Simulation summary

IrAsTe (Pca2_1, No. 29), (010) facet, 12.3 Å thick film by HISS+SOC => calculated smallest valence-to-conduction band gap at the same k-point 1.466 eV